DFT results

When the (001) surface plane of cerussite (PbCO$_3$) (17.1 Å slab) is calculated with PBE, the electron affinity is 2.64 eV.
When GaBAsSb (11$\bar{2}$0) (R3m, rhombohedral) (7.7 Å slab) is calculated with PBE+D3(BJ), the electron affinity is 4.27 eV.
When Ge$_2$SiC (11$\bar{2}$0) (P3m1, trigonal) (3.5 Å slab) is calculated with PBEsol, the electron affinity is 4.41 eV.
Experiment gives SiO2 (amorphous) an electron affinity of 0.9 eV (300 K, approximate). We ran LDA on rutile-type SiO$_2$ (001) (6.7 Å slab) and found that its electron affinity is 4.48 eV.
We ran HSE06@PBE on a (110) thin film of Cs$_2$PtBr$_6$ (about 8 Å thick, orientation given in the ordered crystal's axes, with iodine in place of the outermost bromine) and found that its electron affinity is 4.56 eV.
We ran PBE on ordered Mg$_{0.75}$Zn$_{0.25}$O (11$\bar{2}$0) (P3m1, trigonal) (4.9 Å slab) and found that its electron affinity is 3.09 eV.
We ran PBE on a sheet of WSe2 (under +1% of biaxial strain in its plane) and found that its electron affinity is 3.73 eV.
We ran LAK on the (0001) surface of Ba3GaN3 (P63/m) (11.4 Å film) and found that its electron affinity is 2.10 eV.
When Mg$_6$SiSnGe (100) (Imm2, orthorhombic) (6.9 Å slab) is calculated with HSE06 (remark: doubtful: the step to a band edge, which was taken from another method's bands, may not hold here), the electron affinity is 4.02 eV.
When a nanosheet of GaS (R3m, rhombohedral) (number of layers: 4) is calculated with PBE+D3 (remark: doubtful), the electron affinity is 3.73 eV.
We ran LDA on a nanosheet of 4H-CdI$_2$ (1L) and found that its electron affinity is 4.01 eV.
When ordered AlAs$_{0.5}$Sb$_{0.5}$ (11$\bar{2}$0) (R3m, rhombohedral) (10.5 Å slab) is calculated with PBEsol+D3(BJ), the electron affinity is 4.49 eV.
When a nanosheet of ordered GeS$_{0.5}$Se$_{0.5}$ is calculated with revPBE (remark: doubtful), the electron affinity is 3.07 eV.
We ran HSE06@PBE on rutile GeO$_2$ (100) (13.3 Å slab) and found that its electron affinity is 6.13 eV.
We ran PBEsol on BeZn$_2$S$_2$Se (010) (Imm2, orthorhombic) (22.2 Å slab) and found that its electron affinity is 3.27 eV.
We ran LDA on a nanosheet of SnPtS$_4$ (C2/m, monoclinic) (number of layers: 2) and found that its electron affinity is 5.29 eV.
We ran PBE on a nanosheet of Re$_3$S$_4$Cl (P$\bar{1}$, triclinic) (number of layers: 2) and found that its electron affinity is 5.17 eV.
When CdZn$_2$O$_3$ (010) (Imm2, orthorhombic) (20.0 Å slab) is calculated with HSE06@PBE, the electron affinity is 5.74 eV.
We ran HSE06 on chalcopyrite ZnSnAs$_2$ (110) (4.1 Å slab) and found that its electron affinity is 3.97 eV.
When a nanosheet of MgSnIBr$_5$ is calculated with PBE+D3 (remark: doubtful), the electron affinity is 5.20 eV.
When a neutral Cd vacancy defect in a sheet of CdCl$_2$ (36 atoms/cell) is calculated with HSEsol, the electron affinity is 8.62 eV.
We ran PBE on K$_3$P (0001) (P6$_3$/mmc, hexagonal) (15.2 Å slab) and found that its electron affinity is 1.85 eV.
Experimentally, ZrO2 (phase not stated) has an electron affinity of 2.5 eV. We ran PBEsol on the (100) surface of ZrO2 (Pca21) (7.9 Å film) and found that its electron affinity is 3.77 eV.
Experiment gives Si3N4 (amorphous) an electron affinity of 2 eV. When beta-Si$_3$N$_4$ (0001) (7.3 Å slab) is calculated with PW91, the electron affinity is 3.94 eV.